DFT results

* BMgPt3 [R-3m]: r²SCAN unscreened intraband plasma energy 4.43 eV, minimum unscreened plasma energy over polarizations 3.47 eV, lowest plasmon energy 16.59 eV, −Re(ε)/Im(ε) at a wavelength of 633 nm 0.01, solar absorptance of an opaque sample 41 %, VLT (10 nm film) 23 %